First-principles data

crystal, space group, method, R(450 nm) [%], R(550 nm) [%], R(633 nm) [%], R(650 nm) [%]
PtPdSe2, P-4m2, r²SCAN, 43, 43, 46, 46
Pt2Ti3Si3, Cmcm, r²SCAN, 48, 48, 52, 53
GaRu3Ge2, P4/mmm, r²SCAN, 51, 45, 40, 39
AuSc2YC, P4/mmm, r²SCAN, 47, 41, 43, 43
DyCu4Ag, F-43m, r²SCAN, 52, 62, 58, 56
La2YPt4Ga3, P-4m2, r²SCAN, 45, 48, 50, 51
TiPt5Al, P4/mmm, r²SCAN, 67, 63, 62, 62
AlRuCe, Pnma, r²SCAN, 59, 58, 58, 57
BaIr2Sn2, P4/nmm, r²SCAN, 48, 54, 49, 50
AuCu2Si, Pmmm, r²SCAN, 61, 70, 72, 73
TaCo, Pnma, r²SCAN, 54, 57, 56, 56
In2Fe2O7, Fd-3m, r2SCAN+U, 27, 21, 22, 22
RhCo2Hf3, P4/mmm, r²SCAN, 43, 42, 42, 42
Sn7Nb10, P-31m, r²SCAN, 47, 50, 52, 53
Cd3Nb, Pm-3m, r²SCAN, 42, 45, 40, 40
GaZnBa, C2/m, r²SCAN, 46, 47, 44, 44
Co2Al2Si, P-3m1, r²SCAN, 31, 40, 43, 44
MnCuS2, I-42d, r²SCAN, 24, 16, 6, 5
AuZr, P4/nmm, r²SCAN, 57, 55, 50, 49
GaNb4Ge, P4/mcc, r²SCAN, 54, 54, 55, 55
Au8Pt4Y, I4/mmm, r²SCAN, 54, 55, 57, 58
RhIn3, Pnma, r²SCAN, 54, 56, 56, 56
Ag6Zn6Sn, Immm, r²SCAN, 75, 76, 76, 76
Ga2Cu5Mg, P4/mmm, r²SCAN, 53, 40, 46, 60